First-principles data

compound  system  theory  remark  log10 of the forward prefactor in s⁻¹ at 250 °C, with the adsorbed state as the initial state  log10 of the first-order rate constant for reaction of the adsorbed species, in s⁻¹, at 250 °C
methylated amorphous SiO2 (a model of SiOCH), with 2.8 Si-CH3 and 1.4 OH per nm²  reaction O-H* + RuCpEt(CO)2 → O-Ru(C5H5)(CO)2* + C2H6 (RuCpEt(CO)2 = dicarbonyl(cyclopentadienyl)(ethyl)ruthenium) at a full inhibitor layer of (dimethylamino)trimethylsilane (bound by SiMe3(NMe2) + H* → SiC3H9* + C2H7N; 0.7 per nm²), 1.45 nm² cell, gas at 10 Pa  transition-state theory on r2SCAN+rVV10  not checked against measurements; a higher saddle may lie on the way; an unconfirmed saddle; one patch of a glass that a learned potential made; the slab may have a lower form; with estimated vibrations  12.7  -13.7